DFT results

Na2NiO6 (R-3), on the lattice of Na2PdO6; PBE; mean NN distance: 1.681 Å; mean Ni-site bond distance (CN = 6): 1.996 Å